First-principles data

| compound | symmetry | method | remark | K/μ | longitudinal wave velocity [km/s] | vt [km/s] | average sound velocity [km/s] | Debye temperature [K] | κph,min [W m-1 K-1] |
|---|---|---|---|---|---|---|---|---|---|
| tetragonal TaNbGe2As2 | P4mm | r2SCAN meta-GGA | metallic, and in good metals electrons carry most of the heat | 1.54 | 5.55 | 3.28 | 3.63 | 421 | 1.0 |
| monoclinic YTiF7 | P21/c | r2SCAN meta-GGA | - | 1.50 | 5.45 | 3.24 | 3.59 | 446 | 1.2 |
| orthorhombic Mg3Ag3Au2 | Pmmm | r2SCAN meta-GGA | metallic, and in good metals electrons carry most of the heat | 3.79 | 3.59 | 1.59 | 1.79 | 205 | 0.56 |
| trigonal Sr3ZnSb2O9 | P-3m1 | r2SCAN meta-GGA | - | 1.92 | 6.43 | 3.57 | 3.97 | 505 | 1.4 |
| trigonal Y2AgIn3 | P3m1 | r2SCAN meta-GGA | metallic, and in good metals electrons carry most of the heat | 1.59 | 4.20 | 2.45 | 2.72 | 278 | 0.60 |
| In(IO3)3 | R-3 | r2SCAN+rVV10 | - | 2.05 | 3.54 | 1.92 | 2.14 | 260 | 0.68 |
| hexagonal La3Rh2PdSn3 | P-62m | r2SCAN meta-GGA | metallic, and in good metals electrons carry most of the heat | 2.44 | 4.16 | 2.14 | 2.40 | 250 | 0.58 |
| tetragonal BaSr4Te5 | I4/mmm | r2SCAN+rVV10 | - | 1.62 | 3.65 | 2.12 | 2.36 | 208 | 0.39 |
| rhombohedral SrIn2Sn2 | R-3m | r2SCAN meta-GGA | metallic, and in good metals electrons carry most of the heat | 2.92 | 2.89 | 1.40 | 1.58 | 151 | 0.33 |
| orthorhombic LiCaSi2 | Pnma | r2SCAN meta-GGA | metallic, and in good metals electrons carry most of the heat | 1.32 | 6.92 | 4.25 | 4.69 | 514 | 1.2 |
| SrAu6Ge2 | P4/mmm | r2SCAN meta-GGA | metallic, and in good metals electrons carry most of the heat | 4.75 | 3.05 | 1.24 | 1.40 | 154 | 0.42 |
| orthorhombic Ni6AlB2 | Immm | r2SCAN meta-GGA | metallic, and in good metals electrons carry most of the heat | 2.34 | 6.74 | 3.52 | 3.94 | 552 | 1.7 |
| tetragonal CaSnTe2 | P4/mmm | r2SCAN+rVV10 | - | 1.69 | 3.85 | 2.21 | 2.46 | 230 | 0.46 |
| tetragonal La4Mg3Zn | P4/mmm | r2SCAN meta-GGA | metallic, and in good metals electrons carry most of the heat | 1.79 | 3.68 | 2.08 | 2.32 | 222 | 0.45 |
| cubic Sc6HfS8 | Fm-3m | r2SCAN meta-GGA | metallic, and in good metals electrons carry most of the heat | 1.62 | 6.41 | 3.73 | 4.14 | 465 | 1.1 |
| monoclinic Fe3Pt4Cu2 | C2/m | r2SCAN meta-GGA | metallic, and in good metals electrons carry most of the heat | 2.78 | 4.58 | 2.26 | 2.53 | 316 | 0.89 |